Simulation summary

When an F atom (bonded to B; accepting an H bond from O; one of 2 alike) of intact adsorbed BF3 on hydroxylated monoclinic HfO2(001), with 7.6 bridging OH per nm² (coverage 0.95 per nm²) is calculated with HSE06 ΔSCF on r2SCAN+rVV10 geometries (remark: not checked against measurements), the ΔBE(F 1s) vs. F bonded to B in BF₃(g) is -3.63 eV.